Calculated properties

Q: What does r²SCAN+rVV10 give for Bi$_{5}$Au$_{3}$Sb (P31m)?
A: The permittivity at 633 nm (ε1) is -27 and the permittivity at 633 nm (ε2) is 23.